Calculated properties

According to r²SCAN+U, Y16Mo15SbO48 in P-1 has a shear modulus of 69 GPa and a Young's modulus of 183 GPa. At the DD-RSH-CAM with spin-orbit coupling level, AgAlGeSe4 in I-4 shows a calculated excess of the least direct gap over the band gap by DD-RSH-CAM of 0.01 eV. According to r2SCAN, Ca4RhZn in C2/c has a density of 3.12 g/cm³, an energy above competing phases of 24 meV/atom, a cohesive energy of 2.81 eV/atom and a states at Fermi level of 0.58 per eV per atom. At the r2SCAN level, the (102) surface of Mg16HfSn7Ge8P32 in I-4 shows a surface energy of 0.84 J/m2. At the r²SCAN+D4 level, Sb3AsTe3 in R-3m shows a formation energy of -0.07 eV/atom. According to r2SCAN, the AuHf7O16 (001) surface in P1 (remark: may be polar) has a surface energy of 1.22 J/m2. At the HSEsol level, Rb3CdI5 in I4/mcm shows a calculated least direct gap of 3.77 eV, a calculated band gap with spin-orbit coupling of 3.47 eV, a density of 4.27 g/cm³ and an energy above competing phases of 15 meV/atom. According to HSE06, Pb2TmSbO6 in R-3 has a volume of 14.1 Å³/atom. At the r2SCAN level, Sc15RuW16N48 in P1 (remark: the magnetic order is undecided) shows a net magnetic moment of 0.01 μB/atom. At the r2SCAN level, Hf15ZrO32 in Im-3m shows a formation energy of -3.78 eV/atom. According to r2SCAN, the Ta4MoFe (131) surface in Cmmm has a surface energy of 2.75 J/m2. At the r²SCAN+rVV10 level, ScTaN2 in P63/mmc shows a volume of 10.7 Å³/atom. According to r²SCAN+rVV10, Pb4Sn11WTe16 in I4/mmm has a density of 7.10 g/cm³, an energy above competing phases of 103 meV/atom, a cohesive energy of 3.31 eV/atom and a states at Fermi level of 0.19 per eV per atom. At the r2SCAN level, the (101) surface of BiAsO4 in I41/amd shows a surface energy of 0.49 J/m2. At the r²SCAN+D4 level, ZnMoTeO6 in P21212 shows a net magnetic moment of 0.00 μB/atom. At the the study of a defect (r²SCAN, against HSE06's band edges, with one trapped carrier's self-interaction removed) level, Pb_Sn in SnGe3O8 in Immm shows a defect's formation energy in mid-gap, under the growth that favours it of 1.77 eV. At the HSE06 level, Ga4AlN5 in I-4m2 shows a calculated band gap of 3.41 eV. When Al0.2Ga0.8N (alloy, P63mc) is measured, the optical gap is 3.88 eV (film, n-type, on sapphire, from transmission cut-off near 320 nm, nominal composition, optical transmission). According to r2SCAN, ScGeSi in Cmcm has a bulk modulus of 90 GPa. At the r2SCAN level, the ZrPdSn (101) surface in Pnma shows a work function of 4.04 eV. At the r2SCAN level, a dilute Sn impurity in Hf2N in P42/mnm shows a heat of solution of Sn of 3.37 eV, a heat of solution of Sn at saturation of 4.32 eV and a change of volume by one atom of Sn of 2.8 Å³. According to the study of doping limits (r²SCAN+rVV10, against HSE06's band edges), Lu2MgSe4 in Fd-3m has a n-type doping limit below the conduction-band bottom of -0.57 eV, a p-type doping limit above the valence-band top of 0.06 eV and a lower doping limit of -0.57 eV. At the r2SCAN level, SrPtGe2 in Immm shows a density of 8.44 g/cm³, an energy above competing phases of 34 meV/atom, a cohesive energy of 4.56 eV/atom and a states at Fermi level of 0.34 per eV per atom. At the PBEsol level, ZrGeSb in P4/nmm shows a density of 7.69 g/cm³, an energy above competing phases of 2 meV/atom and a states at Fermi level of 0.33 per eV per atom. At the r2SCAN level, FeAl24B7N32 in P1 shows a formation energy of -1.33 eV/atom.